First-principles data

* Al2Te2Se (space group Cc), Zn on Al's site: r²SCAN+rVV10, against HSE06's band edges ionisation energy of the Zn acceptor (EA − E_VBM) 0.63 eV, ionisation energy of the defect's deepest level with respect to the closer band edge 0.63 eV
* Mg2N4SbY (space group #13), Zn-for-Y substitution (Zn(Y)): r²SCAN+rVV10, against HSE06's band edges (remark: with a trapped carrier that spread in a larger cell) ionisation energy of the Zn acceptor (EA − E_VBM) 0.27 eV, ionisation energy of the defect's deepest level with respect to the closer band edge 0.27 eV